H adatom on free-standing monolayer 2H-MoS<sub>2</sub> | rev-vdW-DF2 (remark: not checked against measurements) | binding energy of the free neutral atom to the sheet (positive if bound): 0.80 eV
H adatom on free-standing monolayer InSe | r²SCAN+rVV10 (remark: the same atoms are lower as another defect; not checked against measurements) | binding energy of the free neutral atom to the sheet (positive if bound): 0.63 eV
an adatom of B on free-standing monolayer 2H-WS2 | r²SCAN+rVV10 (remark: the same atoms are lower as another defect; not checked against measurements) | binding energy of the free neutral atom to the sheet (positive if bound): 2.07 eV
an adatom of Y on free-standing monolayer 2H-MoSe2 | r²SCAN+rVV10 (remark: the same atoms are lower as another defect; not checked against measurements) | binding energy of the free neutral atom to the sheet (positive if bound): 2.17 eV
Ru adatom on free-standing monolayer 2H-MoTe<sub>2</sub> | r²SCAN+rVV10 (remark: the same atoms are lower as another defect; not checked against measurements) | binding energy of the free neutral atom to the sheet (positive if bound): 2.71 eV